Crystal & Space group & Case & Method & Remark & Result \\
\hline
triclinic C2H18CdN2O12S2 & P-1, No. 2 & - & rVV10 & - & CBM effective mass 0.81 m₀ \\
tetragonal InNi6Mn & P4/mmm, No. 123 & - & DFT-PBEsol & - & DOS within ~0.2 eV of EF 1.042 states/eV per atom; spin polarisation near the Fermi level -10.24 %; maximum site-projected spin moment 3.043 μ_B \\
orthorhombic Al3TiHf4 & Fmmm, No. 69 & ε_biax = +3% in the (001) plane & DFT (r2SCAN) & - & DOS within ~0.2 eV of EF 0.957 states/eV per atom; mean biaxial stress (tension positive) 4.570 GPa \\
tetragonal Al2Cu4MnMg & P4/mmm, No. 123 & in the unit cell of MgMnCu4Zn2 & PBEsol+DMFT & - & largest screened d-shell local moment in the paramagnetic phase 3.317 μ_B; instantaneous d-shell moment (maximum over sites) 3.498 μ_B \\
Mn6Fe3Co2Ni & Cc & - & MACE-MPA-0 (machine-learned potential) & - & transverse acoustic velocity vT in polycrystalline form 3.401 km s⁻¹; Debye temperature from elastic wave velocities 511.6 K \\
triclinic Ta2In4O11 & P-1, No. 2 & in the unit cell of Bi4Ta2O11 & DFT (r2SCAN) & - & CBM effective mass 0.38 m₀ \\
Pt5SSe4Te5 & P3m1 & +1% biaxial strain in the (0001) plane & TM & - & DOS within ~0.4 eV of EF 0.363 states/eV per atom \\
orthorhombic ordered Sr0.5Ca0.5MgAg2 & Pmm2, No. 25 & under biaxial strain of +2.4% in the (010) plane, other dimensions fixed & DFT-PBEsol & - & DOS within ~0.2 eV of EF 0.462 states/eV per atom; strain energy per atom 7.094 meV/atom; mean biaxial stress (tension positive) 1.958 GPa \\
Pt2Ni3B2 & C2/m & - & DFT (LDA) & - & DOS within ~0.2 eV of EF 0.483 states/eV per atom \\
orthorhombic NaAs3O4I2 & Amm2, No. 38 & external pressure of 4 GPa & hybrid DFT (HSE06) & - & calculated Eg 1.2 eV \\
cubic SnNi7 & Fm-3m, No. 225 & - & GAM & - & DOS within ~0.2 eV of EF 1.415 states/eV per atom; spin polarisation near the Fermi level -70.04 %; maximum site-projected spin moment 0.735 μ_B \\
tetragonal FeScBa2O6 & P4/mmm, No. 123 & uud spin arrangement & BLYP & doubtful & total energy with respect to the ferromagnetically initialised state 53.92 meV per Fe atom \\
tetragonal In2NaAgSe4 & I-42m, No. 121 & - & PET-OMat-S (machine-learned potential) & - & polycrystalline shear modulus in the Voigt-Reuss-Hill approximation 11.41 GPa; E_Hill 30.95 GPa; C11 43.48 GPa; C12 32.66 GPa; C13 29.59 GPa; C33 51.59 GPa \\
monoclinic ordered LiGaS1.5Te0.5 & C2, No. 5 & - & MACE-MPA-0 (machine-learned potential) & - & ΔHf -0.9 eV atom⁻¹ \\
hexagonal Pd7Ti & P-6m2, No. 187 & - & PET-OMat-S (machine-learned potential) & - & mean atomic volume 15 Å³/atom \\
tetragonal ordered In0.25Ga0.75P & P-4m2, No. 115 & in the unit cell of InAl3P4 & DFT-PBEsol & - & hole conductivity effective mass (directional harmonic mean) 0.192 m₀ \\